a-InGaZnO4 obtained at a quenching rate of 3 K ps⁻¹, Zn atom (bonded to 4 O at 1.91 to 2.03 Å), defect-free, quenched sample 4 | DFT (r2SCAN) (remark: such values missed their lab check; a learned potential made the glass) | nuclear quadrupole coupling constant C_Q of ⁶⁷Zn: -22.9 MHz | η (EFG): 0.10